Calculated properties

Br replacing F in orthorhombic yttrium fluoride (Wyckoff position 4c, coordinated by 3 Y and 8 F at 2.63 Å on average) was studied in HSE06 (remark: a further charge may be stable; the carriers may be the host's own; a charge may not be stable), where its most positive thermodynamically stable charge state equals 4 e and its minimum stable charge state equals -4 e.

Within HSE06, Li replacing Bi in Bi1 Sb1 Te3 in P2/m, No. 10 (alloy with an ordered atomic arrangement) (remark: a further charge may be stable; this method missed its lab check) is found to have a most positive thermodynamically stable charge state of 0.00 e and a minimum stable charge state of -2 e.

A N interstitial defect in luzonite Ga3AlAs4 (alloy with an ordered atomic arrangement) was studied in r2SCAN with HSE06 band edges (remark: a lower state may be missing; a charge may not be stable), where its most positive thermodynamically stable charge state equals 1 e.

Within r2SCAN with HSE06 band edges, Fe replacing Si in Si2CN4 (silicon carbodiimide nitride) in Aea2, No. 41 (remark: this method missed its lab check) is found to have a most positive thermodynamically stable charge state of 1 e and a minimum stable charge state of -2 e.